Computed values

formula & space group & functional & formation energy per atom [eV per atom] \\
\hline
Y-Au-In compound YAu4In & F-43m, no. 216 & PET-OMat-S (machine-learned potential) & -0.47 \\